| Formula | Space group | System | Functional | Remark | Principal ⁶³Cu hyperfine value (smallest in size) [MHz] | Principal ⁶³Cu hyperfine value (middle in size) [MHz] | Principal ⁶³Cu hyperfine value (largest in size) [MHz] | Core-polarization part of the isotropic ⁶³Cu hyperfine coupling [MHz] |
|---|---|---|---|---|---|---|---|---|
| baddeleyite-type hafnium dioxide | - | copper dopant on a hafnium site, charge 0, spin 1/2, about C1 symmetry, nucleus: Cu with 4 O at 1.81 to 1.89 Å, part of the defect, 3.06 Å from the atom with the most spin | HSE06 | transition-metal guests' couplings missed their lab check; a lower, rearranged state exists | -0.32 | -7.13 | -7.92 | 0.31 |
| alpha-quartz silicon dioxide | - | complex of a carbon dopant on an oxygen site and a copper interstitial, charge 0, spin 1/2, about C1 symmetry, nucleus: Cu with 1 C at 1.82 Å and 1 O at 1.94 Å, part of the defect, 1.82 Å from the atom with the most spin | HSE06 | transition-metal guests' couplings missed their lab check; much of the isotropic part may be the PAW potential's error; the orbital term is left out, and may be large | -96.5 | -139 | -279 | -28.9 |
| HfZrO4 | Pc | Cu on Hf's site, polar orthorhombic phase, Hf and Zr in alternate (001) planes, charge 0, spin 3/2, about C1 symmetry, nucleus: Cu with 6 O at 1.96 to 2.17 Å, part of the defect and with the most spin | HSE06 | transition-metal guests' couplings missed their lab check; a lower, rearranged state exists; much of the isotropic part may be the PAW potential's error; the orbital term is left out, and may be large | -180 | -214 | -236 | -106 |
| silicon-I | - | substitutional copper, charge +1, spin 1, about C3v symmetry, nucleus: Cu with 4 Si at 2.35 to 2.42 Å, part of the defect and with the most spin | HSE06 | transition-metal guests' couplings missed their lab check; the ground state is unsure; much of the isotropic part may be the PAW potential's error; the orbital term is left out, and may be large | -24.2 | -24.2 | -118 | -10.8 |
| rutile TiO2 | P42/mnm | Cu on Ti's site, charge -1, spin 1, about D2h symmetry, nucleus: Cu with 6 O at 1.99 Å, part of the defect and with the most spin | HSE06 | transition-metal guests' couplings missed their lab check; much of the isotropic part may be the PAW potential's error; the orbital term is left out, and may be large | -242 | -265 | -311 | -168 |
| bixbyite indium sesquioxide | - | copper dopant on an indium site, charge -1, spin 1/2, on the In site with 6 O at a mean 2.19 Å, about C2 symmetry, nucleus: Cu with 4 O at 1.99 to 2.17 Å, part of the defect and with the most spin | HSE06 | transition-metal guests' couplings missed their lab check; much of the isotropic part may be the PAW potential's error; the orbital term is left out, and may be large | -13.0 | -16.6 | -891 | -240 |
| alpha-aluminium oxide | No. 167 | copper dopant on an aluminum site, charge -1, spin 1/2, about C1 symmetry, nucleus: Cu with 6 O at 1.92 to 2.16 Å, part of the defect and with the most spin | HSE06 | transition-metal guests' couplings missed their lab check; much of the isotropic part may be the PAW potential's error; the orbital term is left out, and may be large | 365 | -489 | -601 | -243 |